Ge–Si scission by OH⁻(aq) in SiGe underneath its native oxide (cluster model: Ge(OSiH₃)₂(SiH₃)-SiH₃), 3 additional explicit water molecules, 1 M etchant, associative mechanism | ωB97M-V/C-PCM//B3LYP-D4 (remark: this method missed its lab check; the change with temperature is unreliable; rough, as its top isn't a saddle; ωB97M-V's barriers for Ge and SiGe are far above those from measured etch rates) | per-bond log10 TST rate (rate in s⁻¹) for 1 M etchant at T = 80 °C 1.7
Ge–Ge bond scission by HF₂⁻ in water for the germanium model cluster GeH(GeH₃)F–GeH₃, 3 additional explicit water molecules, 1 M etchant, associative mechanism | r2SCAN-D4/SMD//B3LYP-D4 (remark: this method missed its lab check; the change with temperature is unreliable; ωB97M-V's barriers for Ge and SiGe are far above those from measured etch rates) | per-bond log10 TST rate (rate in s⁻¹) for 1 M etchant at T = 80 °C -8.1
Si–N bond-breaking reaction of SiF₃-N(SiH₃)₂ (a cluster representing silicon nitride) with HF and H₃PO₄ in water, reactants plus 3 explicit H2O, preformed etchant complex conc. 1 M, associative mechanism | PBE0-D3(BJ)/SMD//B3LYP-D4 (remark: this method missed its lab check; the change with temperature is unreliable; ωB97M-V's Si-N barriers are far below those from measured etch rates) | decadic logarithm of the Eyring–Polanyi rate per bond in s⁻¹ at 80 °C with the pre-formed etchant complex at 1 mol dm⁻³ 5.8 | decadic logarithm of the Eyring–Polanyi rate per bond in s⁻¹ at 160 °C with the pre-formed etchant complex at 1 mol dm⁻³ 5.3
Si–H bond-breaking reaction of the model silicon cluster Si(SiH₃)(OH)₂-H with OH⁻ in water, 3 additional explicit water molecules, 1 M etchant, associative mechanism | ωB97M-V/C-PCM//B3LYP-D4 (remark: this method missed its lab check; the change with temperature is unreliable) | per-bond log10 TST rate (rate in s⁻¹) for 1 M etchant at T = 80 °C 7.0
aqueous cleavage of the Al-F bond of AlF2(H2O)3-F by F⁻, with 3 extra explicit water molecules and 1 M etchant, route where the new group first attaches to the metal | r2SCAN-D4/SMD//B3LYP-D4 (remark: this method missed its lab check; the change with temperature is unreliable; ωB97M-V's barriers on metals are below measured ones) | per-bond log10 TST rate (rate in s⁻¹) for 1 M etchant at T = 80 °C 6.6
Nb–O bond cleavage in NbO(OH)₂-ONbO(OH)₂ (a cluster model of Nb₂O₅) by OH⁻ in aqueous solution, extra explicit H2O: 3, etchant: 1 mol/L, reaction type: hydrolysis | ωB97M-V/C-PCM//B3LYP-D4 (remark: this method missed its lab check; the change with temperature is unreliable; the metal has fewer neighbors than in many solids, so may react far more easily than its film; the metal may hold too few waters; ωB97M-V's barriers on metals are below measured ones; forms with a further bridge, which can be much lower, were left out) | per-bond log10 TST rate (rate in s⁻¹) for 1 M etchant at T = 80 °C 1.5
aqueous cleavage of the B-O bond of B(OH)2-OPO(OH)2 (a cluster model of borophosphosilicate glass) by acid hydrolysis with H3O⁺, 3 additional explicit water molecules, 1 M etchant, associative mechanism | ωB97M-V/C-PCM//B3LYP-D4 (remark: this method missed its lab check; the change with temperature is unreliable; probably too high, as the hydronium must stay beside the bond) | per-bond log10 TST rate (rate in s⁻¹) for 1 M etchant at T = 80 °C 3.1 | per-bond log10 TST rate (rate in s⁻¹) for 1 M etchant at T = 160 °C 2.9
Si-Si oxidation in the SiH(SiH₃)F-SiH₃ silicon cluster model by H₂O₂(aq), extra explicit H2O: 3, etchant: 1 mol/L, reaction type: multistep oxidation | ωB97M-V/C-PCM//B3LYP-D4 (remark: this method missed its lab check; the change with temperature is unreliable) | per-bond log10 TST rate (rate in s⁻¹) for 1 M etchant at T = 80 °C -1.1
Si-H bond cleavage in Si(SiH₃)F₂-H (Si cluster model) by aqueous HF, 3 additional explicit water molecules, 1 M etchant, associative mechanism | ωB97M-V/C-PCM//B3LYP-D4 (remark: this method missed its lab check; the change with temperature is unreliable) | per-bond log10 TST rate (rate in s⁻¹) for 1 M etchant at T = 80 °C 3.0
aqueous cleavage of the Si-O bond of Si(OSi(OH)3)F2-OSi(OH)3 (a cluster model of SiO2) by F⁻, 3 additional explicit water molecules, 1 M etchant, associative mechanism | LC-ωPBE-D3(BJ)/SMD//B3LYP-D4 (remark: this method missed its lab check; the change with temperature is unreliable) | per-bond log10 TST rate (rate in s⁻¹) for 1 M etchant at T = 80 °C 5.2
aqueous Si-O scission with HF as the etching species (Si(OSiH₃)₂(OH)-OSiH₃ cluster for SiO₂), 3 additional explicit water molecules, 1 M etchant, associative mechanism | r2SCAN-D4/SMD//B3LYP-D4 (remark: this method missed its lab check; the change with temperature is unreliable) | per-bond log10 TST rate (rate in s⁻¹) for 1 M etchant at T = 80 °C 3.5
the aqueous cleavage of the Si-Si bond of SiH2(SiH3)-SiH3 (a cluster model of silicon) by HF, 3 further explicit waters, etchant at 1 mol/L, direct path with no adduct | DLPNO-CCSD(T)/CBS//B3LYP-D4 plus ωB97M-V/SMD solvation (remark: this method missed its lab check; the change with temperature is unreliable) | per-bond log10 TST rate (rate in s⁻¹) for 1 M etchant at T = 80 °C -5.8
H₃O⁺-assisted hydrolysis of Si(OH)₂F–OSiH₃ (a cluster mimicking SiO₂) at the Si–O bond in water, 6 additional explicit water molecules, 1 M etchant, associative mechanism | ωB97M-V/C-PCM//B3LYP-D4 (remark: this method missed its lab check; the change with temperature is unreliable; probably too high, as the hydronium must stay beside the bond) | per-bond log10 TST rate (rate in s⁻¹) for 1 M etchant at T = 80 °C -0.8 | per-bond log10 TST rate (rate in s⁻¹) for 1 M etchant at T = 160 °C -0.4
the aqueous cleavage of the Y-O bond of YCl2(H2O)-OY(OH)2(H2O) (a cluster model of Y2O3) by HF with H3O⁺, 3 further explicit waters, etchant at 1 mol/L, its parts already together, a path on which the metal first binds the new group | r2SCAN-D4/SMD//B3LYP-D4 (remark: this method missed its lab check; the change with temperature is unreliable; the metal has fewer neighbors than in many solids, so may react far more easily than its film; the metal may hold too few waters; ωB97M-V's barriers on metals are below measured ones; forms with a further bridge, which can be much lower, were left out) | decadic logarithm of the Eyring–Polanyi rate per bond in s⁻¹ at 80 °C with the pre-formed etchant complex at 1 mol dm⁻³ 5.1
the aqueous cleavage of the Si-H bond of SiH2(GeH3)-H (a cluster model of SiGe) by water, 3 further explicit waters, in pure water, direct path with no adduct | r2SCAN-D4/SMD//B3LYP-D4 (remark: this method missed its lab check; the change with temperature is unreliable) | log10 of the Eyring rate constant per bond (s⁻¹) in pure water at 80 °C -5.1 | log10 of the Eyring rate constant per bond (s⁻¹) in pure water at 160 °C -3.3
aqueous Si–N bond hydrolysis in the silicon nitride model cluster Si(NH₂)₂F-NHSiH₃ with assistance from H₂PO₄⁻, 3 additional explicit water molecules, 1 M etchant, associative mechanism | r2SCAN-D4/SMD//B3LYP-D4 (remark: this method missed its lab check; the change with temperature is unreliable; ωB97M-V's Si-N barriers are far below those from measured etch rates) | per-bond log10 TST rate (rate in s⁻¹) for 1 M etchant at T = 80 °C 6.4 | per-bond log10 TST rate (rate in s⁻¹) for 1 M etchant at T = 160 °C 5.8
oxidation of the Si–Ge bond in the SiGe cluster model SiH₂(OH)-GeH₃ by H₂O₂ in aqueous solution, extra explicit H2O: 3, etchant: 1 mol/L, reaction type: multistep oxidation | PBE0-D3(BJ)/SMD//B3LYP-D4 (remark: this method missed its lab check; the change with temperature is unreliable; ωB97M-V's barriers for Ge and SiGe are far above those from measured etch rates) | per-bond log10 TST rate (rate in s⁻¹) for 1 M etchant at T = 80 °C -0.6
aqueous cleavage of the In-O bond of In(OH)2(H2O)-OSn(OH)3 (a cluster model of an oxide of In, Ga, Zn or Sn, such as IGZO or ITO) by H3PO4, with 3 extra explicit water molecules and 1 M etchant, route where the new group first attaches to the metal | r2SCAN-D4/SMD//B3LYP-D4 (remark: this method missed its lab check; the change with temperature is unreliable; the metal has fewer neighbors than in many solids, so may react far more easily than its film; the metal may hold too few waters; ωB97M-V's barriers on metals are below measured ones; forms with a further bridge, which can be much lower, were left out) | per-bond log10 TST rate (rate in s⁻¹) for 1 M etchant at T = 80 °C 7.0 | per-bond log10 TST rate (rate in s⁻¹) for 1 M etchant at T = 160 °C 8.0
H₃O⁺-assisted cleavage of the Si–N bond of Si(NHSiH₃)₃-NH₂ (a Si3N4 model cluster) by H₃PO₄ in water, reactants plus 3 explicit H2O, preformed etchant complex conc. 1 M, associative mechanism | LC-ωPBE-D3(BJ)/SMD//B3LYP-D4 (remark: this method missed its lab check; the change with temperature is unreliable; ωB97M-V's Si-N barriers are far below those from measured etch rates) | decadic logarithm of the Eyring–Polanyi rate per bond in s⁻¹ at 80 °C with the pre-formed etchant complex at 1 mol dm⁻³ 10.2 | decadic logarithm of the Eyring–Polanyi rate per bond in s⁻¹ at 160 °C with the pre-formed etchant complex at 1 mol dm⁻³ 11.0
scission of the B–O bond in the borosilicate glass model cluster BF₂-OSi(OH)₃ by aqueous OH⁻, 3 additional explicit water molecules, 1 M etchant, associative mechanism | ωB97M-V/C-PCM//B3LYP-D4 (remark: this method missed its lab check; the change with temperature is unreliable; rough, as its top isn't a saddle) | per-bond log10 TST rate (rate in s⁻¹) for 1 M etchant at T = 80 °C -2.1
oxidation by aqueous HO₂⁻ of the Ge–Ge bond in germanium modeled as a GeH₂F–GeH₃ cluster, extra explicit H2O: 3, etchant: 1 mol/L, reaction type: multistep oxidation | r2SCAN-D4/SMD//B3LYP-D4 (remark: this method missed its lab check; the change with temperature is unreliable; ωB97M-V's barriers for Ge and SiGe are far above those from measured etch rates) | per-bond log10 TST rate (rate in s⁻¹) for 1 M etchant at T = 80 °C 6.8
Ge–H bond cleavage in the germanium cluster model Ge(GeH₃)(OH)₂-H by HF₂⁻ in aqueous solution, 3 additional explicit water molecules, 1 M etchant, associative mechanism | ωB97M-V/C-PCM//B3LYP-D4 (remark: this method missed its lab check; the change with temperature is unreliable; ωB97M-V's barriers for Ge and SiGe are far above those from measured etch rates) | per-bond log10 TST rate (rate in s⁻¹) for 1 M etchant at T = 80 °C -5.0
the aqueous oxidation of the Si-As bond of Si(OH)3-AsH2 (a cluster model of arsenic-doped silicon) by HO2⁻, 3 further explicit waters, etchant at 1 mol/L, multistep oxidation | PBE0-D3(BJ)/SMD//B3LYP-D4 (remark: this method missed its lab check; the change with temperature is unreliable) | per-bond log10 TST rate (rate in s⁻¹) for 1 M etchant at T = 80 °C 6.4
NH₃-assisted hydrolysis of the Si–C bond in SiF₃-CH₃ (a low-k organosilicate cluster model) in aqueous solution, 3 additional explicit water molecules, 1 M etchant, associative mechanism | ωB97M-V/C-PCM//B3LYP-D4 (remark: this method missed its lab check; the change with temperature is unreliable) | per-bond log10 TST rate (rate in s⁻¹) for 1 M etchant at T = 80 °C -8.6